First-principles data

With r2SCAN, we obtain for orthorhombic AgCaSi (Imm2) a silver 4d occupation number per atom of 9.8, an Ag 4d-band center vs. E_F (occupied states) of -5.73 eV, a silicon 3p occupation number per atom of 3.7 and a Si 3p-band center vs. E_F (occupied states) of -2.99 eV.
With r2SCAN, we obtain for tetragonal MoSc₂ (P4/nmm) a scandium 3d occupation number per atom of 1.8, a Sc 3d-band center vs. E_F (occupied states) of -1.09 eV, a molybdenum 4d occupation number per atom of 5.4 and a Mo 4d-band center vs. E_F (occupied states) of -2.06 eV.
Calculations on tetragonal As₂CoIrSr (I-4m2) with r2SCAN yield a formation enthalpy of -0.65 eV atom⁻¹.
With r2SCAN+rVV10, we obtain for hexagonal LaPdTe (P-6m2) a Pd–Te nearest-neighbor distance of 2.63 Å and a La–Pd nearest-neighbor distance of 3.37 Å.